DFT results

With TM, we obtain for a neutral calcium-on-rhodium antisite defect in Ca1 O4 Rh3 (Pm3̄n, No. 223) (supercell size: 32 atoms, reference: pure elements) (remark: doubtful: it includes the strain energy of another functional's geometry) a formation energy E_f of -2.6 eV.

Calculations on a neutral palladium vacancy defect in Lu1 Pd2 Si2 (I4/mmm, No. 139) (supercell size: 25 atoms, reference: pure elements) with OFR2 (remark: doubtful: it includes the strain energy of another functional's geometry) yield a formation energy E_f of 1.8 eV.

With HSE06, we obtain for a neutral Mo vacancy (next to 4 Mo and 4 Nb) in Nb7Mo5 (Cmmm) (24-atom cell, Mo-rich) (remark: doubtful: it includes the strain energy of another functional's geometry) a formation energy E_f of 4.1 eV.

With HSE06+D3(BJ), we obtain for a neutral tin vacancy defect (site 1 of 3) in S3 Se7 Sn3 Zr2 (P1, No. 1) (supercell size: 30 atoms, reference: pure elements) (remark: doubtful: it includes the strain energy of another functional's geometry) a formation energy E_f of 5.3 eV.

Calculations on a neutral carbon vacancy defect (site 1 of 2) in C6 Hf1 Ta5 (C2/m, No. 12) (supercell size: 36 atoms, reference: pure elements) with PBEsol (remark: doubtful) yield a formation energy E_f of 0.7 eV.

Calculations on a neutral tungsten vacancy defect (site 3 of 4) in C1 N5 Ti2 W4 (P3m1, No. 156) (supercell size: 48 atoms, reference: pure elements) with PBEsol yield a formation energy E_f of 0.3 eV.

With HSE06, we obtain for a neutral selenium-on-sulfur antisite defect in ordered RbAsS₀.₅Se₁.₅ (P1, No. 1) (supercell size: 32 atoms, reference: pure elements) a formation energy E_f of 0.1 eV.

Calculations on a neutral mercury vacancy defect (site 4 of 4) in ordered Hg₀.₈₇₅Zn₀.₁₂₅Te (Amm2, No. 38) (supercell size: 32 atoms, reference: pure elements) with PBEsol yield a formation energy E_f of 1.4 eV.